Computed values

r2SCAN+rVV10 gives a C atom (in C5HF6O2; bonded to O and 2 C; one of 2 alike) of reacted hexafluoroacetylacetone (enol) (split into C5HF6O2 (on Zn) and H (on O)) on hydroxylated wurtzite ZnO(10-10), with 3.0 terminal OH, 3.0 bridging OH and 3.0 H2O per nm² (coverage 0.75 per nm²) (remark: other products may be lower) a bond length C-O of 1.26 Å, a shortest bond length C-C of 1.39 Å, a longest bond length C-C of 1.54 Å and a height above the adsorbate-free surface's top heavy atom of 1.4 Å. PBEsol predicts that the band of the symmetric Si-O stretch of O bonded to C and Si (mixed with the symmetric Si-O stretch of O bonded to two Si; motion of the slab's own bonds; one mode per cell) at the reacting site after the step O-H* + Si(nPr)(OMe)3 → O-Si(OMe)3* + C3H8 on amorphous SiO2 with 4.1 OH/nm² (computational cell 1.5 nm² in area) (remark: not checked against measurements; one small patch, and a learned potential made the glass; the product may have lower forms; less sure, as it couples to atoms that were held; rough, from few k-points) has an infrared intensity (per cell, summed over both in-plane directions) of 150 km/mol. r2SCAN gives Nb_i migration in TiAlN2 (space group I4_1/amd) (ordered phase of the alloy) a Bader charge of Nb (in the lowest state) of 1.66 e, a magnetic moment of Nb (in the lowest state) of 0 μB, a relaxation volume (in the lowest state) of 25.4 Å³ and a shortest Nb-N distance (in the lowest state) of 2.12 Å. LAK ΔSCF on r2SCAN geometries gives a Ga atom (with a share of the trapped electrons; neighbours O at 1.84, 1.85 and 1.95 Å; nearest metal Ga at 2.43 Å; 1.62 Å from the defect) at an O vacancy (charge 0; the missing O was bonded to 2 Ga and 2 Zn; nearest metals Ga at 1.6 Å, Ga at 1.8 Å, Zn at 2.5 Å, Zn at 2.6 Å and Zn at 2.8 Å) in amorphous Ga-Zn oxide (Ga:Zn = 2:1) (remark: not checked against measurements; a learned potential made the glass) a core-level Ga 2p binding-energy shift (relative to its element's mean in the defect-free film) of -0.69 eV. optB88-vdW//rev-vdW-DF2 gives N2 adsorbed on Rh(211) precovered with 9.4 NH per nm² (1.07 nm² cell) (remark: the same calculation in rev-vdW-DF2 missed its lab check on clean surfaces) an adsorption energy (negative if bound) of -0.31 eV and a change in adsorption energy from the clean surface (positive if weaker) of 0.50 eV. ωB97M-V//ωB97X-D3(BJ) predicts that the gas-phase addition MoO2(acac)2 + BCl3 → MoO(BCl2O)(acac)2Cl (acac: acetylacetonate) (remark: not checked against measurements) has a transition-state enthalpy at 298 K (relative to the separated reactants, singlet path, step 2 of 2) of -17.7 kJ/mol. rev-vdW-DF2 predicts that the reaction Ru(CO)4* → Ru(CO)3* + CO* on Ru(0001) precovered with 3.9 CO per nm² (1.02 nm² cell) (remark: this method missed its lab check on clean surfaces' barriers; the barrier may be far too high, as the top wasn't joined to the reactant; no saddle, as the path falls straight to the products) has an energy of the proposed path's top relative to the gas-phase reactant of -3.75 eV. HSE06 predicts that a Si dangling bond (backed by two C and one N) with an added O near the nitrided SiO2/4H-SiC(11-20) interface (0.7 Å on the 4H-SiC side of interface 2) (remark: one site in one model; one charge is only metastable; a lower structure may be missing; the passivant also bonds to other atoms; this method missed its lab check) has a transition level above valence band of 4H-SiC (+1/0) of -0.64 eV. r2SCAN+rVV10 gives a 4-atom Fe cluster on Ir(111) (lowest form found, unreacted with the surface) (remark: this method missed its lab check) a binding energy per atom against isolated adatoms (positive if bound) of 0.10 eV, an energy to detach one atom as an isolated adatom of 0.21 eV, an energy per atom relative to the bulk metal of 0.27 eV, a binding energy per atom against free atoms (positive if bound) of 4.62 eV and an energy to split into adsorbed clusters of 2 and 2 atoms of 0.40 eV. r2SCAN predicts that vacancy-mediated migration of Si in Ru2Al3 (space group I4/mmm) (substitutional on the Al site, paired with V_Al) has a Bader charge of Si (in the lowest state) of 0.07 e, a magnetic moment of Si (in the lowest state) of 0 μB, a relaxation volume (in the lowest state) of -8.5 Å³, a shortest Si-Ru distance (in the lowest state) of 2.41 Å and a shortest Si-Al distance (in the lowest state) of 2.67 Å. HSE06-D3(BJ)//r2SCAN+rVV10 gives the reaction H* + H* → H2(g) (recombinative desorption) at two top atoms that face each other across a trough (Ga-H and Sb-H) on otherwise clean GaSb(110) surface (slab model with a 1.58 nm² lateral cell) (remark: r2SCAN+rVV10 missed its lab check on barriers) an activation barrier of 0.72 eV and a reverse barrier (from the adsorbed products) of 1.16 eV. r2SCAN+rVV10 predicts that the etch step *Ga + *NH2 + HCl(g) + H2O(g) → *Ga-Cl + H2O(g) + NH3(g) (HCl turning NH2 into NH3, with H2O as the proton's relay) on GaN(10-10), with one NH2 on each top Ga and one H on each top N (0.99 nm² cell) (remark: the saddle covers only a later part of the step; so low a frequency is only rough) has a lower bound on the transition state's imaginary frequency of 110 cm-1. r2SCAN gives an extra V atom in amorphous ZrB2 (relaxed from the largest voids, mean over sites) (remark: not checked against measurements; a learned potential made the glass) a solution energy (against bulk V) of 0.19 eV. LAK on r2SCAN geometries gives an O atom (neighbours Ga at 1.84 Å (which has 4 O), Zn at 1.86 Å (4 O), Zn at 1.94 Å (4 O); 2.43 Å from the defect) at an O vacancy with one H 2.1 Å away (charge -1; as H on metal; the missing O was bonded to 1 Ga and 3 Zn; the metals nearest to the vacant site are Ga at 1.7 Å, Zn at 1.8 Å, Zn at 2.0 Å, Zn at 2.6 Å and Zn at 2.7 Å) in amorphous InGaZnO4 (cooled at 270 K/ps) (remark: such values missed their lab check; a learned potential made the glass; it may ionize in a larger cell; metals trap two of the electrons, and in HSE06 such forms are almost never as stable as charge +1; includes a lasting rearrangement of the glass) a quadrupole coupling C_Q of ¹⁷O of 4.76 MHz and a field-gradient asymmetry η of 0.48. r2SCAN on HSE06 geometries gives the Sc_Hf-Sc_Hf associate in HfZrO4 (space group Pc) (polar orthorhombic phase, Hf and Zr in alternate (001) planes, charge -1, spin 1/2, about C1 symmetry, nucleus: O with 1 Hf at 2.02 Å, 1 Zr at 2.12 Å and 1 Sc at 2.16 Å, 2.68 Å from the atom with the most spin) (remark: this charge is never the stable one; the sign means little, as η is near 1) a quadrupole coupling eQVzz/h of ¹⁷O of 0.71 MHz. HSE06 on r2SCAN geometries gives a Ga atom (neighbours O at 1.82, 1.82 and 1.91 Å; H at 1.56 Å; nearest metal In at 3.01 Å; 1.56 Å from the defect) at an O vacancy holding one H (charge +1; as H on metal; the missing O was bonded to 2 In, 1 Ga and 1 Zn; nearest metals Ga at 1.7 Å, In at 2.2 Å, In at 2.3 Å, Zn at 2.7 Å and Ga at 3.2 Å) in amorphous In-Ga-Zn-O (In:Ga:Zn = 3:1:1) (remark: such values missed their lab check; a learned potential made the glass; includes a lasting rearrangement of the glass) a quadrupole coupling C_Q of ⁷¹Ga of 24.3 MHz and a field-gradient asymmetry η of 0.46.